Simulation summary

We ran harmonic transition-state theory on rev-vdW-DF2 on the reaction cyclo[C(CHC)CHCCHCHCH]* → cyclo[C(CHC)CCCHCHCH]* + H* on Ru(0001) (remark: this method missed its lab check on barriers) and found that its log10 of the forward rate constant in s⁻¹ (200 °C) is 5.1, its log10 of the forward rate constant in s⁻¹ (300 °C) is 6.6, its log10 of the forward rate constant in s⁻¹ (400 °C) is 7.7 and its log10 of the backward rate constant in s⁻¹ (300 °C, per site at unit coverages) is 7.1.
We ran harmonic transition-state theory on optB88-vdW//rev-vdW-DF2 on decomposition of P2* to 2 P* on Si-terminated CoSi₂(111) (remark: the same calculation in rev-vdW-DF2 missed its lab check on barriers; the saddle has no imaginary mode on a rigid slab) and found that its log10 of the forward rate constant in s⁻¹ (200 °C) is 9.3, its log10 of the forward rate constant in s⁻¹ (300 °C) is 9.9, its log10 of the forward rate constant in s⁻¹ (400 °C) is 10.3 and its log10 of the backward rate constant in s⁻¹ (300 °C, per site at unit coverages) is 11.8.
When CH₃CCH* → CH₃CC* + H* on Ni(111) is calculated with harmonic transition-state theory on optB88-vdW//rev-vdW-DF2 (remark: the same calculation in rev-vdW-DF2 missed its lab check on barriers), the log10 of the forward rate constant in s⁻¹ (200 °C) is 3.3, the log10 of the forward rate constant in s⁻¹ (300 °C) is 5.1, the log10 of the forward rate constant in s⁻¹ (400 °C) is 6.4, the log10 of the backward rate constant in s⁻¹ (300 °C, per site at unit coverages) is 6.7 and the log10 of the reaction probability per collision from the gas (300 °C) is 0.0.
When the reaction Al(EtCp)* → Al* + (EtCp)* on Al/Co-terminated CoAl(110) is calculated with harmonic transition-state theory on optB88-vdW//rev-vdW-DF2 (remark: the same calculation in rev-vdW-DF2 missed its lab check on barriers; DFT didn't follow the whole path), the log10 of the forward rate constant in s⁻¹ (200 °C) is 2.2, the log10 of the forward rate constant in s⁻¹ (300 °C) is 4.0, the log10 of the forward rate constant in s⁻¹ (400 °C) is 5.2, the log10 of the backward rate constant in s⁻¹ (300 °C, per site at unit coverages) is 8.5 and the log10 of the reaction probability per collision from the gas (300 °C) is 0.0.
When the reaction cyclo[C(CH3)(NCH3)N(CH3)Si]* → SiC(CH3)(NCH3)2* on Ir(111) is calculated with harmonic transition-state theory on RPBE//rev-vdW-DF2 (remark: only an estimate, as no saddle converged; further bonds break past the saddle), the log10 of the forward rate constant in s⁻¹ (200 °C) is -12.5, the log10 of the forward rate constant in s⁻¹ (300 °C) is -8.0 and the log10 of the forward rate constant in s⁻¹ (400 °C) is -4.8.
When the reaction HCl* → Cl* + H* on Mo(321) is calculated with harmonic transition-state theory on rev-vdW-DF2 (remark: this method missed its lab check on barriers; no saddle, as the path falls straight to the products), the log10 of the forward rate constant in s⁻¹ (200 °C) is 12.6, the log10 of the forward rate constant in s⁻¹ (300 °C) is 12.6, the log10 of the forward rate constant in s⁻¹ (400 °C) is 12.6, the log10 of the backward rate constant in s⁻¹ (300 °C, per site at unit coverages) is -11.0 and the log10 of the reaction probability per collision from the gas (300 °C) is 0.0.
When the reaction Al(N(CH3)2)2Cl* → Al(N(CH3)2)Cl* + N(CH3)2* on Al-terminated θ-CuAl2(001) is calculated with harmonic transition-state theory on rev-vdW-DF2 (remark: this method missed its lab check on barriers), the log10 of the forward rate constant in s⁻¹ (200 °C) is 8.0, the log10 of the forward rate constant in s⁻¹ (300 °C) is 9.0, the log10 of the forward rate constant in s⁻¹ (400 °C) is 9.7, the log10 of the backward rate constant in s⁻¹ (300 °C, per site at unit coverages) is 10.0 and the log10 of the reaction probability per collision from the gas (300 °C) is 0.0.
When Al(CH₃)Cl(ads) → AlCl(ads) + CH₃(ads) on mixed-terminated (Al/Rh) RhAl(110) is calculated with harmonic transition-state theory on RPBE//rev-vdW-DF2, the log10 of the forward rate constant in s⁻¹ (200 °C) is 6.4, the log10 of the forward rate constant in s⁻¹ (300 °C) is 7.4, the log10 of the forward rate constant in s⁻¹ (400 °C) is 8.0 and the log10 of the backward rate constant in s⁻¹ (300 °C, per site at unit coverages) is 9.3.
We ran harmonic transition-state theory on optB88-vdW//rev-vdW-DF2 on Si₂H₆* + Br* → SiH₃SiH₂* + HBr* on the Si-terminated C49-TiSi₂(021) surface (lattice parameters a < c < b) (remark: the same calculation in rev-vdW-DF2 missed its lab check on barriers; probably too high; only an estimate, as no saddle converged) and found that its log10 of the forward rate constant in s⁻¹ (200 °C, per site at unit coverages) is 5.6, its log10 of the forward rate constant in s⁻¹ (300 °C, per site at unit coverages) is 6.8, its log10 of the forward rate constant in s⁻¹ (400 °C, per site at unit coverages) is 7.7 and its log10 of the backward rate constant in s⁻¹ (300 °C, per site at unit coverages) is 13.1.
When the reaction CCHCHCCHCHC* → CCHCHCCHCC* + H* on Rh(211) is calculated with harmonic transition-state theory on RPBE//rev-vdW-DF2, the log10 of the forward rate constant in s⁻¹ (200 °C) is 0.7, the log10 of the forward rate constant in s⁻¹ (300 °C) is 2.9, the log10 of the forward rate constant in s⁻¹ (400 °C) is 4.5 and the log10 of the backward rate constant in s⁻¹ (300 °C, per site at unit coverages) is 7.9.
When CH₃NH₂(a) → CH₂NH₂(a) + H(a) on TiN(100)-N/Ti is calculated with harmonic transition-state theory on optB88-vdW//rev-vdW-DF2 (remark: the same calculation in rev-vdW-DF2 missed its lab check on barriers), the log10 of the forward rate constant in s⁻¹ (200 °C) is -4.0, the log10 of the forward rate constant in s⁻¹ (300 °C) is -1.2, the log10 of the forward rate constant in s⁻¹ (400 °C) is 0.8, the log10 of the backward rate constant in s⁻¹ (300 °C, per site at unit coverages) is 6.2 and the log10 of the reaction probability per collision from the gas (300 °C) is -9.0.
When the reaction NH* + O* → OH* + N* on Al/Ni-terminated NiAl(110) is calculated with harmonic transition-state theory on rev-vdW-DF2 (remark: this method missed its lab check on barriers), the log10 of the forward rate constant in s⁻¹ (200 °C, per site at unit coverages) is -3.1, the log10 of the forward rate constant in s⁻¹ (300 °C, per site at unit coverages) is -0.2, the log10 of the forward rate constant in s⁻¹ (400 °C, per site at unit coverages) is 1.8 and the log10 of the backward rate constant in s⁻¹ (300 °C, per site at unit coverages) is 5.7.